Computed values

formula & functional & formation energy from the elements [eV per atom] \\
\hline
TiNiSi-type TiPtGe & r2SCAN & -0.8 \\